1. glassy HfAlO<sub>x</sub> (Hf:Al = 55:45): r²SCAN+rVV10 (remark: a learned potential made the glass) harmonic phonon specific heat at 100 K 0.130 J/(g K), harmonic phonon specific heat at 150 K 0.204 J/(g K), harmonic phonon specific heat at 200 K 0.267 J/(g K), harmonic phonon specific heat at 250 K 0.317 J/(g K), harmonic phonon specific heat at room temperature 0.354 J/(g K), harmonic phonon specific heat at 400 K 0.404 J/(g K)
2. melt-quenched amorphous Ni–W–Zr (67 at.% Ni, 17 at.% W and 16 at.% Zr): DFT (r2SCAN) (remark: a learned potential made the glass; some cells are partly ordered; not converged) absolute thermoelectric power at room temperature 0.6 μV/K
3. glassy Hf-Si-O-N (cation ratio Hf:Si = 72:28, N/(N+O) = 0.5): r²SCAN+rVV10 (remark: a learned potential made the glass; this method failed its lab check; its conductivities tend to be low) thermal conductivity at room temperature from Allen-Feldman theory 0.709 W/mK, thermal diffusivity D at room temperature 0.306 mm²/s
4. amorphous Ti67W24Si9 oxide: r²SCAN+rVV10 (remark: a learned potential made the glass) amorphous limit of thermal conductivity (Cahill–Pohl) at room temperature 0.89 W/mK, Cahill–Pohl κ<sub>min</sub> in the high-temperature limit 0.99 W/mK, longitudinal sound velocity 4.77 km/s, shear-wave velocity V<sub>S</sub> 2.62 km/s